Computed values

* Hf₂InB₂ (space group #65): r2SCAN+SOC density of states within about 0.2 eV of the Fermi energy 0.302 states/eV per atom
* SrAsPN₄ (space group #9): SCAN calculated E_gap 3.22 eV
* NbAl₄ (space group #166): MS1 density of states within about 0.2 eV of the Fermi energy 0.502 states/eV per atom
* Mo₅NbRh₂ (space group #115), on the lattice of Ta5NbRh2: r2SCAN-L density of states within about 0.2 eV of the Fermi energy 1.390 states/eV per atom